Calculated properties

## scission of surface-bound Mo(CO)6 into surface-bound Mo(CO)5 and CO on Mo(321) predosed with H to 10.8 atoms/nm², periodic surface cell of 1.67 square nanometres
r2SCAN+rVV10//rev-vdW-DF2 results
remark: the same calculation in rev-vdW-DF2 missed its lab check on clean surfaces' barriers; it may split as it lands; the saddle has no imaginary mode on a rigid slab
barrier height from the adsorbed reactant to the transition state: 0.04 eV